{"formula": "AlN", "case": "Al-site Zn, charge 0, spin 1/2, about C3v symmetry, nucleus: N with 4 Al at 1.89 to 1.90 Å, 2.92 Å from the atom with the most spin, mean of 3 alike", "xc": "HSE06", "principal component of A(¹⁴N) with the smallest absolute value [MHz]": 0.10, "nitrogen-14 hyperfine interaction tensor eigenvalue with the middle absolute value [MHz]": 0.13, "principal ¹⁴N hyperfine coupling constant of largest magnitude [MHz]": 7.46, "core-polarization contribution to the ¹⁴N isotropic hyperfine coupling constant [MHz]": -2.33}
{"formula": "h-BN", "sg": "P63/mmc", "case": "B on N's site next to C on N's site, at the measured lattice, charge 0, spin 1/2, about C1 symmetry, nucleus: N with 3 B at 1.47 to 1.48 Å, 2.76 Å from the atom with the most spin", "xc": "HSE06", "principal component of A(¹⁴N) with the smallest absolute value [MHz]": 0.97, "nitrogen-14 hyperfine interaction tensor eigenvalue with the middle absolute value [MHz]": 1.07, "principal ¹⁴N hyperfine coupling constant of largest magnitude [MHz]": 4.33, "core-polarization contribution to the ¹⁴N isotropic hyperfine coupling constant [MHz]": -0.86}